Calculated properties

According to r2SCAN+rVV10, the band of the torsion of OH2 bonded to La (mixed with the torsion of OH bonded to Si; one mode per cell) at the reacting site before the step La-O-H* + HfCl4 → La-O-HfCl3* + HCl (earlier: LaCp3 binds at O-H and loses Cp as CpH, then H2O replaces the grafted group's Cp with OH, releasing CpH (twice)) on α-cristobalite SiO2(101) slab bearing 4.9 single silanols (≡Si-OH) per square nanometer of surface (computational cell 1.6 nm² in area) (remark: such values missed their lab check in r2SCAN+rVV10; other bonds also changed, which the equation doesn't show; less sure, as it couples to atoms that were held) has a ν̃_harm of 423 cm^-1 and a harmonic wavenumber ν̃ of the deuterated analogue (D instead of H) of 312 cm^-1.